crystal  system  method  calculated band gap [eV]
γ-CuTi  (100) biaxial strain, ε_∥ = +2.4%, ε_⊥ = 0  r2SCAN meta-GGA  0.00